First-principles data

Formula & Functional & Remark & Result \\
\hline
orthorhombic BaSi₂O₅(100)/orthorhombic BaSiO₃(001) junction & r²SCAN+rVV10 & - & work per unit area to separate the interface into two free surfaces 0.804 J/m²; shortest distance across the interface 2.53 Å; interface dipole potential -0.704 eV \\
trigonal MgCl₂(0001)/orthorhombic RuAs₂(010) junction, lattice match 2 & r²SCAN+rVV10 & - & work per unit area to separate the interface into two free surfaces 0.224 J/m²; shortest distance across the interface 3.58 Å; interface dipole potential -0.159 eV \\
tetragonal PrOBr(001)/cubic GaAs(110) junction, lattice match 2 & r²SCAN+rVV10 & - & work per unit area to separate the interface into two free surfaces 0.171 J/m²; shortest distance across the interface 3.49 Å; interface dipole potential -0.0528 eV \\
hexagonal HfB₂(10-11)/paraelectric BaAl₂O₄(0001) junction & r²SCAN+rVV10 & this method failed a lab check: work of separation & work per unit area to separate the interface into two free surfaces 1.99 J/m² \\
rhombohedral MgAl₂Se₄(0001)/cubic SrTiO₃(100) junction & r²SCAN+rVV10 & - & work per unit area to separate the interface into two free surfaces 0.317 J/m²; shortest distance across the interface 3.14 Å; interface dipole potential -0.224 eV \\
rhombohedral Bi(0001)/trigonal La₂O₂S(0001) junction & r²SCAN+rVV10 & this method failed a lab check: work of separation & work per unit area to separate the interface into two free surfaces 0.348 J/m² \\
cubic CdSe(111)A/hexagonal WS₂(0001) junction & r²SCAN+rVV10 & - & work per unit area to separate the interface into two free surfaces 0.344 J/m²; shortest distance across the interface 3.23 Å; interface dipole potential 0.272 eV \\
cubic YSb(100)/hexagonal BaAgP(10-10) junction & r²SCAN+rVV10 & this method failed a lab check: work of separation & work per unit area to separate the interface into two free surfaces 1.10 J/m² \\
P-3m1 PtTe2(0001) on P4/mmm TiAl(110) & r²SCAN+rVV10 & - & work per unit area to separate the interface into two free surfaces 1.42 J/m²; shortest distance across the interface 2.66 Å; contact potential difference 0.270 eV \\
hexagonal MgB₂(10-10)/tetragonal Bi₂O₂Se(103) junction & r²SCAN+rVV10 & this method failed a lab check: work of separation & work per unit area to separate the interface into two free surfaces 1.86 J/m² \\
cubic ScN(100)/zinc-blende AlSb(100) junction & r²SCAN+rVV10 & - & work per unit area to separate the interface into two free surfaces 1.18 J/m²; shortest distance across the interface 1.87 Å; interface dipole potential -2.00 eV \\
2L-LaAgP₂Se₆ & r²SCAN+rVV10 & this method failed a lab check: work of separation & energy per unit area required to separate the layers 0.264 J/m² \\
R3m GeTe(11-20) on R-3m RbNdS2(10-14) & r²SCAN+rVV10 & - & work per unit area to separate the interface into two free surfaces 0.409 J/m²; shortest distance across the interface 2.53 Å; interface dipole potential 1.20 eV \\
orthorhombic Ca₂Ge(011)/orthorhombic Ca₂Si(011) junction, lattice match 3 & r²SCAN+rVV10 & - & work per unit area to separate the interface into two free surfaces 1.83 J/m²; shortest distance across the interface 2.96 Å; interface dipole potential 0.0240 eV \\
trigonal ZrS₂(0001)/hexagonal Al₅C₃N(0001) junction & r²SCAN+rVV10 & - & work per unit area to separate the interface into two free surfaces 0.406 J/m²; shortest distance across the interface 2.78 Å; interface dipole potential 0.951 eV \\
bcc V(100)/cubic CoSi(100) junction & r²SCAN+rVV10 & - & work per unit area to separate the interface into two free surfaces 4.80 J/m²; shortest distance across the interface 2.37 Å; contact potential difference -0.853 eV \\
cubic SrHg(110)/fcc Cu(100) junction, lattice match 3 & r²SCAN+rVV10 & - & work per unit area to separate the interface into two free surfaces 2.02 J/m²; shortest distance across the interface 2.60 Å; contact potential difference -1.60 eV \\
trigonal Pr₂O₂Se(01-11)/monoclinic BiVO₄(110) junction, lattice match 2 & r²SCAN+rVV10 & - & work per unit area to separate the interface into two free surfaces 0.656 J/m²; shortest distance across the interface 2.12 Å; interface dipole potential 0.360 eV \\
Cmcm Nb2B3(111) on Fm-3m TiC(100) & r²SCAN+rVV10 & - & work per unit area to separate the interface into two free surfaces 2.95 J/m²; shortest distance across the interface 1.62 Å; contact potential difference -0.396 eV \\
cubic NbRuSb(110)/trigonal B₂O₃(01-11) junction & r²SCAN+rVV10 & - & work per unit area to separate the interface into two free surfaces 0.469 J/m²; shortest distance across the interface 2.17 Å; interface dipole potential -0.466 eV \\
P6322 Ni3N(10-11) on R-3m MgCN2(11-20) & r²SCAN+rVV10 & this method failed a lab check: work of separation & work per unit area to separate the interface into two free surfaces 1.25 J/m² \\
cubic CaS(100)/cubic InP(110) junction & r²SCAN+rVV10 & - & work per unit area to separate the interface into two free surfaces 0.650 J/m²; shortest distance across the interface 2.81 Å; interface dipole potential -1.44 eV \\
hexagonal TaSi₂(0001)/hexagonal Zr₅Al₃C(0001) junction & r²SCAN+rVV10 & - & work per unit area to separate the interface into two free surfaces 3.72 J/m²; shortest distance across the interface 2.43 Å; contact potential difference 0.111 eV \\
Pbcm CaNb2O4(010) on Fm-3m Rb2Te(111) & r²SCAN+rVV10 & - & work per unit area to separate the interface into two free surfaces 0.970 J/m²; shortest distance across the interface 2.63 Å; interface dipole potential 1.36 eV \\